Calculated properties

According to DFT-PBEsol, rhombohedral GeH$_{12}$SiSr$_{2}$ (R$\bar{3}$m) has a computed band gap of 0.88 eV.
According to hybrid DFT (HSE06), a (11$\bar{2}$0) slab of hexagonal RbS$_{4}$TlY$_{2}$ (P$\bar{6}$m2) (4.0 Å film) has an ionization potential of 5.90 eV.
At the r²SCAN+D3(BJ)-ATM level, the neutral O interstitial (O$_{\mathrm{i}}$) in rhombohedral InSTi$_{2}$ (R3m) (28-atom cell, from the pure elements) shows a formation energy of -3.20 eV.
According to r²SCAN+SOC, monoclinic Au$_{3}$Pt (C2/m) has a density of states within about 0.4 eV of the Fermi level of 0.291 states/eV per atom.